Computed values

PBEsol predicts that CoPt8 [I4/mmm] (at 10 GPa) (remark: without LO-TO splitting) has a top optical phonon of 203 cm⁻¹.